Computed values

crystal  case  method  remark  result
ZnSnO₃ in the amorphous state  one H2O molecule, at one cell's bottleneck, in a ring of 3 Sn, 2 Zn and 5 O atoms, centred 1.67 Å from the nearest atom of the undisturbed glass, closest contact H to O 1.27 Å  rev-vdW-DF2 on r2SCAN+rVV10 geometries  not checked against measurements; a learned potential made the glass; bonds of the glass change; for the intact gas, which may also react with the glass; the energy may include a settling of the glass; a lower site may be missing  activation energy for diffusion, from the most stable site to the top of the easiest path through the glass 3.24 eV
TiSi₂O₆ in the amorphous state  one CO molecule  r2SCAN on r2SCAN+rVV10 geometries  not checked against measurements; a learned potential made the glass; in some cells counted from a lower form of the glass  migration barrier from the lowest-energy site to the highest saddle point on the most favorable path through the glass, median across 5 simulation cells 1.34 eV
GeSe₂ in the amorphous state  one HCl molecule  PBE0-D3(BJ) on r2SCAN+rVV10 geometries  not checked against measurements; a learned potential made the glass; in some cells the gas only turns or shifts at the saddle, or the barrier is only a lower bound for its path, or a lower path may be missing, or counted from a lower form of the glass, or the top is approximate, as no saddle converged, or one of the path's saddles is unconfirmed, so the barrier may be too low  migration barrier from the lowest-energy site to the highest saddle point on the most favorable path through the glass, median across 5 simulation cells 0.88 eV
Nb₂O₅ in the amorphous state  one H2O molecule  rev-vdW-DF2 on r2SCAN+rVV10 geometries  not checked against measurements; a learned potential made the glass; for the intact gas, which may also react with the glass; in some cells one of the path's saddles is unconfirmed, so the barrier may be too low, or a lower path may be missing, or what the saddle joins is unconfirmed, or the barrier is only a lower bound for its path, or counted from a lower form of the glass, or the energy may include a settling of the glass  migration barrier from the lowest-energy site to the highest saddle point on the most favorable path through the glass, median across 5 simulation cells 1.33 eV
HfAl₂O₅ in the amorphous state  one Ar atom, at one cell's bottleneck, in a ring of 4 Al, 1 Hf and 5 O atoms, centred 1.84 Å from the nearest atom of the undisturbed glass, closest contact Ar to O 2.38 Å  rev-vdW-DF2 on r2SCAN+rVV10 geometries  not checked against measurements; a learned potential made the glass; counted from a lower form of the glass  activation energy for diffusion, from the most stable site to the top of the easiest path through the glass 2.77 eV
La₂Si₂O₇ in the amorphous state  one Ne atom, at one cell's bottleneck, in a ring of 3 La, 1 Si and 4 O atoms, centred 1.3 Å from the nearest atom of the undisturbed glass, closest contact Ne to O 2.42 Å  r2SCAN+rVV10  not checked against measurements; a learned potential made the glass; bonds of the glass change; a structure isn't fully relaxed  activation energy for diffusion, from the most stable site to the top of the easiest path through the glass 1.56 eV